Computed values

Within HSE06 on r²SCAN geometries, an O atom (bonded to 3 Ga; 3.01 Å from the defect) at interstitial H (charge +1; as a hydroxyl; nearest metals Ga at 2.4 Å, Ga at 2.5 Å, Ga at 2.7 Å, Ga at 3.1 Å and Ga at 3.4 Å) in amorphous Ga-Zn mixed oxide with a molar Ga-to-Zn ratio of 5:1 (remark: such values missed their lab check; a learned potential made the glass; includes a lasting rearrangement of the glass) is found to have a C_Q(¹⁷O) of 6.52 MHz. An O atom (of a hydroxyl; neighbours In at 2.29 Å (which has 6 O), In at 2.38 Å (5 O), In at 2.41 Å (6 O); H at 0.983 Å; 0.98 Å from the defect) at interstitial H (charge -1; as a hydroxyl; nearest metals Ga at 2.3 Å, In at 2.8 Å, In at 2.8 Å, In at 2.9 Å and Ga at 2.9 Å) in amorphous In-Ga-Zn-O (In:Ga:Zn = 2:3:1) was studied in HSE06 on r²SCAN geometries (remark: such values missed their lab check; a learned potential made the glass; metals trap two of the electrons, and in HSE06 such forms are almost never as stable as charge +1; includes a lasting rearrangement of the glass), where its C_Q(¹⁷O) equals -5.42 MHz and its electric-field-gradient (EFG) asymmetry η equals 0.45. An O atom (bonded to 1 In and 2 Ga at 1.85 to 2.11 Å) in amorphous In-Ga-Zn-O (In:Ga:Zn = 1:2:1) (non-defective cell, melt-quench realization 7) was studied in LAK on r²SCAN geometries (remark: such values missed their lab check; a learned potential made the glass), where its C_Q(¹⁷O) equals 4.49 MHz. An O atom (bonded to 2 In and 1 Ga; 3.75 Å from the defect) at an O vacancy (charge +2; the missing O was bonded to 2 In and 2 Ga; nearest metals In at 2.0 Å, Ga at 2.3 Å, Ga at 2.4 Å, In at 2.5 Å and In at 3.5 Å) in amorphous In-Ga oxide (In:Ga = 1:2) was studied in HSE06 on r²SCAN geometries (remark: such values missed their lab check; a learned potential made the glass), where its C_Q(¹⁷O) equals 4.56 MHz. Within HSE06 on r²SCAN geometries, an O atom (bonded to 3 Ga; 3.99 Å from the defect) at interstitial H (charge -1; as H on metal; nearest metals Zn at 1.7 Å, Zn at 1.7 Å, Ga at 2.5 Å, Ga at 3.1 Å and Ga at 3.3 Å) in amorphous Ga-Zn mixed oxide with a molar Ga-to-Zn ratio of 2:1 (remark: such values missed their lab check; a learned potential made the glass; usually not the lowest form at this charge; includes a lasting rearrangement of the glass) is found to have a C_Q(¹⁷O) of 5.43 MHz. An O atom (bonded to 2 In and 2 Ga at 1.91 to 2.43 Å) in amorphous In-Ga mixed oxide with a molar In-to-Ga ratio of 1:5 (non-defective cell, melt-quench realization 8) was studied in r²SCAN with semicore states (remark: such values missed their lab check; a learned potential made the glass), where its C_Q(¹⁷O) equals -3.04 MHz. An O atom (bonded to 1 Ga and 2 Zn; to 1 Ga and 3 Zn without the defect; 2.80 Å from the defect) at interstitial H (charge +1; as a hydroxyl; nearest metals Zn at 2.4 Å, Zn at 2.5 Å, Ga at 2.6 Å, Zn at 2.7 Å and Ga at 3.4 Å) in amorphous Ga-Zn mixed oxide with a molar Ga-to-Zn ratio of 1:2 was studied in LAK on r²SCAN geometries (remark: such values missed their lab check; a learned potential made the glass; includes a lasting rearrangement of the glass), where its C_Q(¹⁷O) equals -3.34 MHz. An O atom (bonded to 2 In and 1 Ga; 3.57 Å from the defect) at an O vacancy (charge +2; the missing O was bonded to 4 In; nearest metals In at 2.2 Å, In at 2.4 Å, In at 2.6 Å, In at 2.7 Å and In at 3.5 Å) in amorphous In-Ga mixed oxide with a molar In-to-Ga ratio of 2:1 was studied in HSE06 on r²SCAN geometries (remark: such values missed their lab check; a learned potential made the glass), where its C_Q(¹⁷O) equals 5.82 MHz. An O atom (bonded to 3 In and 1 Zn; 2.70 Å from the defect) at an O vacancy with one H 2.7 Å away (charge -1; as H on metal; the missing O was bonded to 1 In and 3 Zn; the metals nearest to the vacant site are In at 1.4 Å, Zn at 2.2 Å, Zn at 2.4 Å, Zn at 3.0 Å and In at 3.2 Å) in a-InGaZnO4 was studied in LAK on r²SCAN geometries (remark: such values missed their lab check; a learned potential made the glass; metals trap two of the electrons, and in HSE06 such forms are almost never as stable as charge +1; includes a lasting rearrangement of the glass), where its C_Q(¹⁷O) equals 2.48 MHz. Within r²SCAN, an O atom (bonded to 2 In and 2 Zn; 3.61 Å from the defect) at interstitial H (charge +1; as a hydroxyl; nearest metals In at 2.6 Å, Zn at 2.6 Å, In at 2.6 Å, In at 2.7 Å and In at 3.2 Å) in amorphous In-Zn oxide (In:Zn = 1:1) (remark: such values missed their lab check; a learned potential made the glass) is found to have a C_Q(¹⁷O) of 2.85 MHz and an electric-field-gradient (EFG) asymmetry η of 0.86. An O atom (bonded to 3 In and 1 Zn; 2.83 Å from the defect) at interstitial H (charge -1; as a hydroxyl; nearest metals Ga at 2.3 Å, In at 2.5 Å, Ga at 2.5 Å, In at 2.6 Å and In at 2.9 Å) in amorphous In-Ga-Zn oxide (In:Ga:Zn = 3:2:1) was studied in r²SCAN (remark: such values missed their lab check; a learned potential made the glass; metals trap two of the electrons, and in HSE06 such forms are almost never as stable as charge +1; includes a lasting rearrangement of the glass; the sign means little, as η is near 1), where its C_Q(¹⁷O) equals -1.44 MHz and its electric-field-gradient (EFG) asymmetry η equals 0.95. An O atom (bonded to 2 In and 2 Zn at 1.97 to 2.15 Å) in amorphous In-Ga-Zn oxide (In:Ga:Zn = 5:1:3) (defect-free, quenched sample 6) was studied in r²SCAN with semicore states (remark: such values missed their lab check; a learned potential made the glass), where its C_Q(¹⁷O) equals 3.59 MHz. Within LAK on r²SCAN geometries, an O atom (bonded to 1 In and 2 Ga; 2.95 Å from the defect) at an O vacancy (charge +2; the missing O was bonded to 3 Ga; nearest metals Ga at 2.4 Å, Ga at 2.7 Å, Ga at 2.9 Å, Ga at 3.3 Å and Ga at 3.5 Å) in amorphous In-Ga-Zn-O (In:Ga:Zn = 1:4:1) (remark: such values missed their lab check; a learned potential made the glass) is found to have a C_Q(¹⁷O) of 4.80 MHz. Within r²SCAN with semicore states, an O atom (bonded to 2 In and 1 Ga at 1.87 to 2.13 Å) in amorphous In-Ga mixed oxide with a molar In-to-Ga ratio of 1:1 (non-defective cell, melt-quench realization 7) (remark: such values missed their lab check; a learned potential made the glass) is found to have a C_Q(¹⁷O) of 4.34 MHz. An O atom (bonded to 3 In at 2.07 to 2.10 Å) in amorphous In-Ga-Zn-O (In:Ga:Zn = 3:1:1) (non-defective cell, melt-quench realization 5) was studied in LAK on r²SCAN geometries (remark: such values missed their lab check; a learned potential made the glass), where its C_Q(¹⁷O) equals 3.54 MHz. An O atom (bonded to 3 Ga; 2.96 Å from the defect) at an O vacancy (charge +2; the missing O was bonded to 3 Ga; nearest metals Ga at 1.7 Å, Ga at 2.0 Å, Ga at 2.8 Å, Ga at 3.3 Å and Ga at 3.3 Å) in a-Ga2O3 was studied in LAK on r²SCAN geometries (remark: such values missed their lab check; a learned potential made the glass; includes a lasting rearrangement of the glass), where its C_Q(¹⁷O) equals 4.08 MHz. An O atom (bonded to 2 In and 2 Zn; 3.42 Å from the defect) at an O vacancy holding one H (charge +1; as H on metal; the missing O was bonded to 3 In; nearest metals In at 2.0 Å, In at 2.3 Å, In at 2.4 Å, In at 3.1 Å and In at 3.2 Å) in amorphous In-Zn mixed oxide with a molar In-to-Zn ratio of 2:1 was studied in r²SCAN (remark: such values missed their lab check; a learned potential made the glass; the structure isn't a minimum in HSE06), where its C_Q(¹⁷O) equals -1.90 MHz and its electric-field-gradient (EFG) asymmetry η equals 0.82. An O atom (bonded to 1 Ga and 3 Zn at 1.86 to 2.01 Å) in amorphous Ga-Zn mixed oxide with a molar Ga-to-Zn ratio of 1:1 (non-defective cell, melt-quench realization 8) was studied in LAK on r²SCAN geometries (remark: such values missed their lab check; a learned potential made the glass; the sign means little, as η is near 1), where its C_Q(¹⁷O) equals 2.35 MHz. An O atom (neighbours Zn at 1.96 Å (which has 4 O), Zn at 1.99 Å (3 O), Zn at 2.06 Å (4 O), Zn at 2.10 Å (5 O); 2.49 Å from the defect) at an O vacancy (charge 0; the missing O was bonded to 1 Ga and 2 Zn; nearest metals Zn at 1.6 Å, Zn at 1.6 Å, Ga at 1.6 Å, Zn at 3.2 Å and Zn at 3.4 Å) in amorphous Ga-Zn mixed oxide with a molar Ga-to-Zn ratio of 1:5 was studied in r²SCAN (remark: such values missed their lab check; a learned potential made the glass), where its C_Q(¹⁷O) equals 3.72 MHz and its electric-field-gradient (EFG) asymmetry η equals 0.60. Within HSE06 on r²SCAN geometries, an O atom (of a hydroxyl; neighbours Zn at 2.01 Å (which has 4 O), Zn at 2.08 Å (4 O), Zn at 2.14 Å (5 O); H at 0.974 Å; 0.97 Å from the defect) at interstitial H (charge +1; as a hydroxyl; nearest metals Zn at 2.5 Å, Zn at 2.5 Å, Zn at 2.5 Å, Zn at 2.6 Å and Zn at 2.8 Å) in amorphous In-Ga-Zn-O (In:Ga:Zn = 5:1:6) (remark: such values missed their lab check; a learned potential made the glass; includes a lasting rearrangement of the glass) is found to have a C_Q(¹⁷O) of -5.57 MHz and an electric-field-gradient (EFG) asymmetry η of 0.18. Within r²SCAN with semicore states, an O atom (bonded to 1 Ga and 2 Zn at 1.83 to 2.02 Å) in amorphous In-Ga-Zn-O (In:Ga:Zn = 1:3:6) (non-defective cell, melt-quench realization 6) (remark: such values missed their lab check; a learned potential made the glass) is found to have a C_Q(¹⁷O) of 4.98 MHz. An O atom (bonded to 3 In and 1 Zn at 2.09 to 2.21 Å) in amorphous In-Zn oxide (In:Zn = 5:1) (defect-free, quenched sample 6) was studied in LAK on r²SCAN geometries (remark: such values missed their lab check; a learned potential made the glass), where its C_Q(¹⁷O) equals -1.67 MHz. Within r²SCAN, an O atom (bonded to 2 Ga and 2 Zn; 3.11 Å from the defect) at an O vacancy (charge 0; the missing O was bonded to 2 Ga and 1 Zn; nearest metals Ga at 1.5 Å, Ga at 1.6 Å, Zn at 1.9 Å, Ga at 3.5 Å and Zn at 3.5 Å) in amorphous In-Ga-Zn oxide (In:Ga:Zn = 1:3:2) (remark: such values missed their lab check; a learned potential made the glass) is found to have a C_Q(¹⁷O) of 3.07 MHz and an electric-field-gradient (EFG) asymmetry η of 0.31. Within HSE06 on r²SCAN geometries, an O atom (neighbours Zn at 2.03 Å (which has 5 O), In at 2.08 Å (6 O), Zn at 2.08 Å (4 O), In at 2.10 Å (4 O); 3.17 Å from the defect) at an O vacancy holding one H (charge -1; as H on metal; the missing O was bonded to 1 In, 1 Ga and 1 Zn; nearest metals Ga at 1.5 Å, In at 1.9 Å, Zn at 2.4 Å, Ga at 3.4 Å and Ga at 3.6 Å) in amorphous In-Ga-Zn-O (In:Ga:Zn = 2:1:1) (remark: such values missed their lab check; a learned potential made the glass; it may ionize in a larger cell; metals trap two of the electrons, and in HSE06 such forms are almost never as stable as charge +1; the sign means little, as η is near 1) is found to have a C_Q(¹⁷O) of -2.64 MHz and an electric-field-gradient (EFG) asymmetry η of 0.91. An O atom (bonded to 1 In and 3 Zn at 1.99 to 2.16 Å) in amorphous In-Ga-Zn oxide (In:Ga:Zn = 2:1:3) (defect-free, quenched sample 6) was studied in LAK on r²SCAN geometries (remark: such values missed their lab check; a learned potential made the glass), where its C_Q(¹⁷O) equals 2.71 MHz. Within r²SCAN, an O atom (bonded to 1 In and 3 Zn; 3.23 Å from the defect) at an O vacancy holding one H (charge -1; as H on metal; the missing O was bonded to 4 Zn; nearest metals Zn at 1.7 Å, Zn at 1.7 Å, Zn at 1.9 Å, Zn at 2.3 Å and Zn at 3.2 Å) in amorphous In-Zn mixed oxide with a molar In-to-Zn ratio of 1:2 (remark: such values missed their lab check; a learned potential made the glass; it may ionize in a larger cell; metals trap two of the electrons, and in HSE06 such forms are almost never as stable as charge +1) is found to have a C_Q(¹⁷O) of 3.51 MHz and an electric-field-gradient (EFG) asymmetry η of 0.10.